Calculated properties

Within r²SCAN on HSE06 geometries, a complex of substitutional Sn on the Hf site and substitutional W on the Hf site (Sn_Hf–W_Hf) in monoclinic HfO2 (P21/c) (-2 charge state, S = 1, near-C1 symmetry) is found to have a net spin on all the Hf atoms of 0.09 electrons, a net spin on all the O atoms of 0.46 electrons, a net spin on all the Sn atoms of 0.00 electrons and a net spin on all the W atoms of 1.44 electrons.
The removal of one surface atom as GeF(g) on Ge(100)-(2×1), with one OH and one H on each dimer, and every OH on the same side of the row, after replacing 3.1 OH per nm² by F (1.28 nm² cell) was studied in HSE06//r²SCAN+rVV10 (remark: not checked against measurements; an upper bound), where its removal energy (at the easiest site found, with any ligands taken from the surface) equals 4.78 eV.